Calculated properties

With rev-vdW-DF2//r2SCAN+rVV10, we obtain for the etch step (*O)2SiF(OH) + H2O(g) → (*O)SiF(OH)2 + *OH (H2O breaking the Si-O back bond) on α-quartz SiO2(0001) with 9.7 Q2 silanols (OH groups) per nm² (1.44 nm² cell) (remark: not checked against measurements) an adsorption energy before reaction (negative if bound) of -0.50 eV, a reaction energy (from the separated reactants to the product) of 0.00 eV and a reaction energy (from the separated reactants to the product, at the best site found) of -0.12 eV.
With HSE06-D3(BJ)//r2SCAN+rVV10 with a ωB97M-V cluster correction, we obtain for the etch step (*Si)2GeCl2 + HCl(g) → (*Si)GeCl3 + *SiH (HCl breaking the Ge-Si back bond; once the site has reacted with 1 Cl2; Ge in place of the reacting Si atom) on Si(100)-(2×1):Cl with one Cl on each dimer atom (1.18 nm² cell) (remark: not checked against measurements; includes the strain of a crowded layer) an adsorption energy before reaction (negative if bound) of -0.25 eV and a reaction energy (from the separated reactants to the product) of -0.76 eV.
With r2SCAN+rVV10, we obtain for the reaction GeH4(g) + H* → GeH3* + H2(g) (exchange with a surface group; the molecule's Ge atom gives one of its own H atoms to the leaving group, and takes the surface's) at a surface Ge atom on H-covered Ge(001)-2×1 (2.56 nm² cell) (remark: not checked against measurements) an adsorption energy before reaction (negative if bound) of -0.21 eV, a reaction energy (from the separated reactants to the separated products) of -0.43 eV, a reaction energy (from the separated reactants to the adsorbed products, before desorption) of -0.48 eV and a desorption energy of the gaseous product of 0.05 eV.
Calculations on the etch step (*Si)2(*SiH)GeH + HCl(g) → (*Si)(*SiH)GeHCl + *SiH (HCl breaking the Ge-Si back bond) on Si0.5Ge0.5(100)-(2×1), with one H on each dimer atom (at a site where one Ge atom starts bonded to H at 1.54, Si at 2.40, Si at 2.41, Si at 2.44 Å, 1.22 nm² cell) with ωB97M-V//r2SCAN+rVV10 (remark: not checked against measurements; one random arrangement of the alloy) yield an adsorption energy before reaction (negative if bound) of -0.21 eV and a reaction energy (from the separated reactants to the product, at the best site found) of 0.01 eV.